| Formula | Space group | Case | Functional | Remark | Substitution energy [eV] |
|---|---|---|---|---|---|
| Hf2 S8 V1 Zr1 | No. 10 | P replacing S (P_{S}) (next to 2 Hf and 1 V), sublattice concentration 1/16 | r²SCAN+D3(BJ) | - | 2.07 |
| Mg1 Pb2 Se3 | No. 164 | I replacing Se (I_{Se}) (next to 6 Pb), sublattice concentration 1/12 | DFT (LDA) | doubtful: it includes the strain energy of another functional's geometry | 0.50 |
| Al4 Cu2 Ir1 Ni1 | No. 35 | Ag replacing Ir (Ag_{Ir}), sublattice concentration 1/4 | SevenNet-l3i5 (machine-learned potential) | - | 2.48 |
| Ba2 Mg1 O6 Ru1 | No. 225 | Mn replacing Ru (Mn_{Ru}), sublattice concentration 1/4 | DFT-HSE06 | not the ground state | -0.05 |
| 4H-Ge | P63/mmc | Te substituting for Ge (site 2 of 2), 1 in 72 | DFT-PBEsol | doubtful | 1.07 |
| Al5 As1 Ga3 N7 | No. 8 | Mg replacing Ga (Mg_{Ga}) (site 1 of 3), sublattice concentration 1/6 | DFT-HSE06 | doubtful: the cell isn't fully relaxed | -0.66 |
| Al1 As1 Ga5 P5 | No. 156 | Si replacing P (Si_{P}) (site 1 of 5), sublattice concentration 1/15 | DFT-r2SCAN | - | 1.90 |
| Al4 Ba1 Sr1 | No. 216 | La replacing Sr (La_{Sr}), sublattice concentration 1/4 | PET-OMAD-S (machine-learned potential) | - | -0.50 |